- amorphous InGaZnO4, O atom (bonded to 1 In, 1 Ga and 1 Zn; 2.80 Å from the defect) at an O vacancy holding one H (charge -1; as H on metal; the missing O was bonded to 1 In, 1 Ga and 1 Zn; nearest metals Ga at 1.4 Å, In at 1.7 Å, Zn at 2.2 Å, Zn at 3.3 Å and In at 3.5 Å): LAK on r²SCAN geometries (remark: such values missed their lab check; a learned potential made the glass; metals trap two of the electrons, and in HSE06 such forms are almost never as stable as charge +1) C_Q(¹⁷O) 4.46 MHz
- amorphous SiO2 surface with an OH density of 4.1 nm⁻², reaction O-H* + MoCl5 → O-MoCl4* + HCl at a full inhibitor layer of phenylphosphonic acid (bound by PhPO3H2 + OH* → PC6H6O3* + H2O; 3.4 per nm²), 1.45 nm² cell: optB88-vdW//r²SCAN+rVV10 (remark: not checked against measurements; from a constrained structure, not a true saddle; one patch of a glass that a learned potential made; the slab has a lower form) apparent barrier (transition state vs. separated reactants) 3.64 eV, barrier height measured from the adsorbed state 4.44 eV, inhibitor-induced shift in transition-state energy (inhibited minus uninhibited surface, each at its best site) 4.26 eV